First-principles data

With r2SCAN, we obtain for La6C2O3N (C2/m) a C44 of 64.1 GPa, a C55 of 64.0 GPa, a C66 of 66.0 GPa, a C15 of -4.2 GPa, a C25 of 4.0 GPa and a C35 of 0.2 GPa.